Computed values

According to ωB97M(2)//PBE0-D3(BJ), the gas-phase reaction Al(CH3CH(CH2)CH3)2(dmap) → AlH(CH3CH(CH2)CH3)(dmap) + CH3C(CH2)CH3 (dmap: 1-dimethylamino-2-propoxide) (remark: the same calculation in ωB97M-V missed its lab check) has a reaction enthalpy at 298 K of 103.5 kJ/mol.
According to DD-r²SCAN, a nickel dopant on a titanium site in anatase (titanium dioxide) (ground-state configuration in each charge state) (remark: the supercell may bias an open shell's anisotropy; not checked against measurements) has a lowest principal value of the elastic dipole (positive if it expands the crystal) (charge -1, Fermi level at the valence band top) of -5.4 eV, a middle principal value of the elastic dipole (positive if it expands the crystal) (charge -1, Fermi level at the valence band top) of 1.7 eV and a highest principal value of the elastic dipole (positive if it expands the crystal) (charge -1, Fermi level at the valence band top) of 1.7 eV.
According to RPBE ΔSCF on r²SCAN+rVV10 geometries, a Cl atom (bonded to 3 Ir of the surface) of the adsorbed product of the step BCl3 → BCl2* + Cl* on clean Ir(111) surface (0.98 nm⁻² coverage) (remark: its lab check passed, but had no case like this; the product may have lower forms) has a core-level Cl 2p3/2 binding energy (from the Fermi level, calibrated to one measured line) of 198.84 eV.
According to harmonic transition-state theory on RPBE//rev-vdW-DF2, *Al(C2H5)2F → *Al(C2H5)2 + *F on the Al/Ni-terminated NiAl(110) facet has a log10 of the forward rate constant in s⁻¹ (200 °C) of 8.5, a log10 of the forward rate constant in s⁻¹ (300 °C) of 9.4, a log10 of the forward rate constant in s⁻¹ (400 °C) of 9.9, a log10 of the backward rate constant in s⁻¹ (300 °C, per site at unit coverages) of 12.0 and a log10 of the reaction probability per collision from the gas (300 °C) of -5.4.